compound  space group  case  observed  theory  remark  formation energy [eV/atom]
Fe5Si  P4/mmm  -  -  AM05  doubtful: it includes the strain energy of another functional's geometry  -0.2
CrSi$_{3}$V$_{4}$  I4/mcm  -  -  DFT (PBEsol)  -  -0.6
AsS$_{3}$Sc$_{3}$  P2$_{1}$/m  -  -  PET-MAD-S 1.6 (machine-learned potential)  -  -2.0
CSc$_{2}$SnZn  P4/mmm  -  -  DFT (PBEsol)  -  -0.5
Cd$_{5}$MnPt$_{6}$  Immm  -  -  r²SCAN+rVV10  doubtful: it includes the strain energy of another functional's geometry  -0.4
C$_{2}$LiMnO$_{6}$  R-3  -  -  r2SCAN meta-GGA  -  -1.8
AsCoNi  F-43m  -  -  rSCAN  doubtful: it includes the strain energy of another functional's geometry  -0.1
MoPt$_{2}$W  Cmmm  -  -  SevenNet-l3i5 (machine-learned potential)  -  -0.3
Li2HgSiSSe3  Cm  Cm order with 50% unlike pairs  -  r2SCAN meta-GGA  -  -0.9
Li$_{2}$MgS$_{4}$Si  Aem2  -  -  DFT (PBEsol)  -  -1.0
HfS$_{3}$Se$_{3}$Zr$_{2}$  R3  -  -  rev-vdW-DF2  -  -1.5
Cu$_{2}$MgY$_{2}$  P4/mbm  -  -  vdW-DF2  doubtful: it includes the strain energy of another functional's geometry  -0.3
CoNi2  C2/m  -  -  DFT-LDA  doubtful: it includes the strain energy of another functional's geometry  0.0
Ag2Cu7  Immm  -  -  DFT (PBEsol)  -  0.1
Al$_{2}$BCZr$_{6}$  R-3m  -  -  r2SCAN meta-GGA  -  -0.5
Mg2SnZnO4  P2/m  -  -  BLYP+D3  doubtful: it includes the strain energy of another functional's geometry  -2.0
AuVZr$_{2}$  P4/mmm  -  -  r2SCAN meta-GGA  -  -0.2
Co$_{3}$Mn$_{2}$Si  P-3m1  -  -  rMS-RPBEl  doubtful: it includes the strain energy of another functional's geometry  -0.4
PbSi$_{3}$Sn$_{4}$  Amm2  -  -  HSE06 hybrid DFT  doubtful: it includes the strain energy of another functional's geometry  0.2
CuAg3Au3In5  P3m1  -  -  AM05  doubtful: it includes the strain energy of another functional's geometry  0.0
USb2  Pa-3  -  USb2 (P4/nmm): formation enthalpy = -173.6 kJ/mol (298.15 K, direct reaction calorimetry)  PET-OMat-S (machine-learned potential)  -  0.2
CdF$_{6}$Rh  R-3  -  -  MS0  doubtful: it includes the strain energy of another functional's geometry  -1.8
I$_{4}$Sb$_{4}$Se$_{3}$Te  P3m1  -  -  rVV10  -  -0.5
C$_{5}$Mo$_{6}$  C2/m  -  -  HSE06 hybrid DFT  -  0.0
In$_{3}$Mn$_{2}$  P4/m  -  -  r2SCAN meta-GGA  not the ground state  0.0
V3Fe  Pm-3n  -  -  HSE06 hybrid DFT  -  0.2
Ni2AuIn2  P3m1  -  -  DFT (PBEsol)  -  -0.2
Cd$_{3}$Mg$_{2}$S$_{5}$  I-4m2  -  -  PBEsol+D3(BJ)  -  -1.1
CaScAl6  P4/mmm  -  -  N12  -  -0.3
Al$_{2}$Pd  Fm-3m  -  -  r2SCAN meta-GGA  -  -0.6
AlNaS$_{4}$Si  I-4  -  -  PET-OMAD-S (machine-learned potential)  -  -1.0
AlC$_{2}$Mo$_{3}$ MAX phase  -  -  -  PET-OMat-S (machine-learned potential)  -  -0.1